With DFT (PBEsol), we obtain for SnGe6S3Te4 [Cm] a length of lattice vector a of 7.188 Å, a lattice constant b of 27.22 Å, a c-axis lattice parameter of 4.215 Å, a ρ of 5.706 g cm⁻³, an average distance from each atom to its closest neighbor of 2.579 Å and a β (conventional cell) of 125.0 deg.